First-principles data

Ca2AlGeAs (P2_1/m) by r²SCAN => electron mass (along b) 0.15 m_e, electron mass (at 10° from the normal to the ab plane) 0.47 m_e, electron mass (at 10° from a) 1.3 m_e